Pb₂Si₃C₄Ge in No. 119, constrained to the Sn₂Si₃C₄Ge lattice by GGA-PBEsol (remark: without LO-TO splitting) -> highest Γ-point phonon frequency 717 cm^-1
ZrP2O6F2 in P-3m1, +2% biaxial strain in the (0001) plane by HSE06+D3(BJ) -> lowest zone-centre optic mode frequency (negative when imaginary) 63.73 cm^-1
SrMn₂Sb₂ in No. 164, -2% (0001) biaxial strain by r2SCAN+SOC (remark: not the ground state) -> magnetic moment 1.7 μB/atom
WGe in P4/nmm by PET-MAD-S 1.6 (machine-learned potential) (remark: without LO-TO splitting) -> highest Γ-point phonon frequency 229 cm^-1
NbIr in No. 63 by r²SCAN -> enthalpy of formation -0.6 eV atom⁻¹
VPt₂S₆ in No. 12, constrained to the SnPt₂S₆ lattice by rVV10 -> lowest zone-centre optic mode frequency (negative when imaginary) -133.0 cm^-1
ZnCdSn2P3As in P1, -1% biaxial strain in the (001) plane by HSE -> lowest zone-centre optic mode frequency (negative when imaginary) 66.81 cm^-1
Y4RuAg3 in P4/mmm by GGA-PBEsol -> electrical resistivity at 300 K 22 μΩ·cm